Simulation summary

HSE06 on r2SCAN+rVV10 geometries run on 4-cation-layer unsupported (101) slab of anatase TiO2 (space group I41/amd), 2×1 periodicity, 2 × (oxygen exchanged for NH) on each of the two faces per 39 Å² cell (remark: not checked against measurements; these methods wrongly put other TiO2 phases below rutile) finished: energy relative to the bulk rutile (P42/mnm) phase and free NH3 and H2O at 0 K = 303.9 meV per cation, energy of the bulk counterpart above bulk rutile (P42/mnm) = -91.7 meV per cation
DFT (r2SCAN) run on an extra Na atom in amorphous ZrO2, charge +1, mean over cells' lowest sites (remark: this method missed its lab check; a learned potential made the glass) finished: distance between Na and the closest atom = 2.23 angstrom
DFT (LDA) run on (Ba, Nb)-codoped t-ZrO2 (P42/nmc) with dopants on 3.12% and 6.25% of cation sites, respectively, unstressed, disorder represented by a single Zr29Nb2BaO64 quasirandom cell (remark: not checked against measurements; the cell is held, and may deform if free) finished: average high-frequency dielectric constant ε_∞ = 5.62
rev-vdW-DF2 run on dissociation step *CoH(PF3) → *CoH + *PF3 on the (0001) facet of Co (remark: this method missed its lab check; a ligand is bound by another atom than usual) finished: barrier height from the adsorbed reactant to the transition state = 0.49 eV
r2SCAN+rVV10//rev-vdW-DF2 run on dissociation of adsorbed HBr into Br* and H* on Mo(110) at a Br precoverage of 3.6 nm⁻², slab cell with a surface area of 1.12 nm² (remark: the same calculation in rev-vdW-DF2 missed its lab check on clean surfaces' barriers; any barrier to entering the layer is left out; the saddle is mainly another motion than the bond's breaking) finished: apparent activation energy relative to the gas-phase reactant = -0.59 eV
r2SCAN ΔSCF on r2SCAN+rVV10 geometries run on bare, unpassivated (110) RuAl, Co atom (in C10H8Co; bonded to 10 C, and to Ru of the surface) of reacted CoCp2 (split into C10H8Co (on Ru) and 2 × H (on Ru)), adsorption density 1.00 nm⁻² (remark: not checked against measurements; other products may be lower; less sure for a transition metal in a compound) finished: core-level Co 2p3/2 binding-energy shift (relative to Co bonded to 7 C in gaseous CoCp(CO)2, after adding the adsorbate-free surface's work function) = -2.45 eV, initial-state part of the Co 2p3/2 shift (relative to Co bonded to 7 C in gaseous CoCp(CO)2, after adding the adsorbate-free surface's work function) = 0.60 eV, final-state (screening) part of the Co 2p3/2 shift (relative to Co bonded to 7 C in gaseous CoCp(CO)2, after adding the adsorbate-free surface's work function) = -3.05 eV
PBEsol on rescaled r2SCAN geometries run on Ta in Im-3m, #229, unsupported 0.23-nm-thick nanosheet with (110) faces, made, 1-atomic-layer slab (remark: not checked against measurements) finished: energy per atom relative to the bulk crystal at 0 K = 3.084 eV per atom, (E − E_bulk)/A at 0 K (A the nominal surface area) = 3.24 J m⁻²
PBEsol on HSE06 geometries run on amorphous HfO2 on amorphous InGaZnO4, interstitial H (charge +1; 0.5 Å into the amorphous HfO2 from the interface; nearest its centre are H at 0.0 Å, O at 1.0 Å and O at 2.2 Å) in a stack (remark: atoms' shifts narrowly missed their lab check; one small model of the interface) finished: initial-state O 1s BE with the defect minus that without it, for one atom 2.9 Å from the defect center = 0.34 eV, initial-state Zn 2p BE with the defect minus that without it, for one atom 3.0 Å from the defect center = 0.28 eV, initial-state O 1s BE with the defect minus that without it, for one atom 3.0 Å from the defect center = 0.28 eV, initial-state O 1s BE with the defect minus that without it, for one atom 3.1 Å from the defect center = 0.31 eV, initial-state Zn 2p BE with the defect minus that without it, for one atom 3.1 Å from the defect center = 0.23 eV, initial-state O 1s BE shift due to the defect for the atom with the lower of 2 distinct values 3.3 Å from its center = 0.10 eV